Computed values

## LiBa$_2$GaS$_4$ (P2$_1$/m)
r2SCAN+rVV10 results
effective mass of electrons: 0.49 m₀